According to r2SCAN+SOC, electron transport in tetragonal TlInSe2 in I4/mcm (remark: The undoped crystal's own electrons and holes change the coefficient by 10 μV/K or more up to 10¹⁸ per cm³ at 900 K, and the second set's often at heavier doping and lower temperature too. Those values hang on the gap, and on giving electrons and holes the same relaxation time. r2SCAN usually makes a gap too narrow. HSE06 gives these bands a gap of 0.89 eV) has a Seebeck coefficient S at T = 300 K and doping concentration 1e+18 cm⁻³ of -398 μV K⁻¹, a Seebeck coefficient S at T = 300 K and doping concentration 1e+19 cm⁻³ of -209 μV K⁻¹ and a Seebeck coefficient S at T = 300 K and doping concentration 1e+20 cm⁻³ of -76 μV K⁻¹.
According to r²SCAN, Nd3CuGeS7 in P63 has a phonon free energy at 50 K of 37 meV atom⁻¹, a phonon free energy at 100 K of 33 meV atom⁻¹, a phonon free energy at 200 K of 17 meV atom⁻¹, a phonon free energy at 298 K of -10 meV atom⁻¹, a phonon free energy at 600 K of -135 meV atom⁻¹ and a phonon free energy at 1000 K of -359 meV atom⁻¹.
At the r2SCAN and r2SCAN+rVV10 level, PBr7 in Pnma shows an ε_s of 9.8.
At the r²SCAN level, Bi2Cu2O2SeS in P4mm (remark: without LO-TO splitting) shows a highest-frequency Γ mode without LO–TO splitting of 430 cm^-1.
According to r²SCAN, Tb3Cu4Si4 in Immm has a ħΩ_p of 3.2 eV, a root mean square electron velocity on the Fermi surface of 0.57 ×10⁶ m/s, a ħω_ln of 18 meV, an Allen–Dynes root-mean-square phonon frequency ω_2 of 24 meV, a λ⟨ω²⟩ of 99 meV² and a λ-weighted median phonon energy of 16 meV.
At the HSE06 level, BiSe2 in C2/m shows an electronic contribution to the dielectric constant of 11.5, an index of refraction of 3.39, a birefringence magnitude of 0.666, a below-gap reflectance of 0.296 and an optical polarizability of 16.4 Å³ per formula unit.
At the r2SCAN+rVV10 level, Mg2P2Se6 in R-3 shows a Mg RMS displacement per axis at 298 K of 0.128 Å, a P RMS displacement per axis at 298 K of 0.102 Å and a Se RMS displacement per axis at 298 K of 0.116 Å.
According to r²SCAN, KPrO2 in R-3m has a shortest Pr–O bond length of 2.44 Å and a shortest K–O bond length of 2.85 Å.